Calculated properties

formula & case & method & remark & C_Q(⁶⁷Zn) [MHz] \\
\hline
low-density amorphous InGaZnO$_{4}$ (5.24 g/cm³) & Zn atom (bonded to 5 O at 1.99 to 2.19 Å) (the lower in coupling of 2 such), pristine structure from quench run 5 & LAK on r2SCAN geometries & such values missed their lab check; a learned potential made the glass & -17.3 \\